compound & symmetry & method & remark & formation energy referenced to the F-43m phases of MnRhCoSi and MnRhIrSi [meV per atom] \\
\hline
Ir$_3$CoRh$_4$Mn$_4$Si$_4$ & P-43m & HSE06 & doubtful: it includes the strain energy of another functional's geometry & -10.44 \\